Computed values

Calculations on C6H5N3 in P21/m with DFT (r2SCAN) yield an incompressibility of 6 GPa.
With DFT (r2SCAN), we obtain for Mn3Zn11 in Immm an incompressibility of 88 GPa.
With DFT (r2SCAN), we obtain for FeGaAl in P4/nmm an incompressibility of 122 GPa.
Calculations on Sr4Zn3Ga in Pmm2 with DFT (r2SCAN) yield an incompressibility of 28 GPa.
Calculations on perovskite TbRhO3 with r²SCAN+U yield an incompressibility of 209 GPa.
Calculations on SrLaCoO4 in I4mm with r²SCAN+U yield an incompressibility of 162 GPa.
With DFT (r2SCAN), we obtain for Li2BaSiS4 in I-42m an incompressibility of 44 GPa.
With r²SCAN+U+rVV10, we obtain for Tl4Ni7(PO4)6 in Cm an incompressibility of 106 GPa.
Calculations on Y2Co3Al9 in Cmcm with DFT (r2SCAN) yield an incompressibility of 120 GPa.
With DFT (r2SCAN), we obtain for BaYMn4P4 in P4/mmm an incompressibility of 62 GPa.
Calculations on Ti6C5 in C2/m with DFT (r2SCAN) yield an incompressibility of 215 GPa.
With DFT (r2SCAN), we obtain for Y4Zr3O12 in P-1 an incompressibility of 169 GPa.